Simulation summary

- RuNi<sub>3</sub>Si<sub>2</sub> [Pmc2<sub>1</sub>, no. 26], (130) slab, spin polarization neglected: r²SCAN WF 4.9 eV
- WCo7 [P-6m2], double counting: fixed, kelvin: 600: r²SCAN+DMFT at 600 K with a fixed double counting, paramagnetic E<sub>g</sub> (DMFT, paramagnetic) 0.0 eV
- Mg<sub>16</sub>Sc<sub>32</sub>CO<sub>15</sub> [R-3m, no. 166], spin polarization neglected: r²SCAN calculated energy band gap 0.0 eV
- aragonite CaCO3 [Pnma]: r²SCAN+rVV10 self-trapped hole level depth 2.00 eV, self-trapping energy E<sub>ST</sub> of a hole 0.76 eV
- Mg4Hg3Ga [P4/mmm], (110) surface: BEEF-vdW, on RPBE's structures (remark: relaxed again to a volume 9% larger than its try's) energy of adsorption E<sub>ad</sub> of chlorine at the BEEF-vdW level -1.677 eV
- GaFe<sub>15</sub>Ge<sub>4</sub> [P4/mmm, no. 123]: r²SCAN density 8.13 g/cc, signed distance to the hull of all other phases (positive above) 0 meV atom⁻¹, E<sub>coh</sub> 4.50 eV/atom, DOS at E<sub>F</sub> 0.38 per eV per atom
- WSrBa<sub>2</sub>O<sub>6</sub> [R-3, no. 148]: r²SCAN+U, scaled to measurement Mn²⁺ luminescence energy from r2SCAN+U 1.97 eV
- MgLiKTe<sub>2</sub> [I-4m2, no. 119]: r²SCAN density 3.47 g/cc, signed distance to the hull of all other phases (positive above) -17 meV atom⁻¹, E<sub>coh</sub> 2.95 eV/atom